First-principles data

When MgZr2SnSe6 [R3] (start: r²SCAN, carriers: electrons) is calculated with G₀W₀@r2SCAN, with spin-orbit coupling where it matters, at 300 K, the G0W0 electron density-of-states effective mass is 3.15 m₀.

We ran r2SCAN+rVV10 on Al11O15N [P1, #1] and found that its formation energy per atom is -3.18 eV/atom.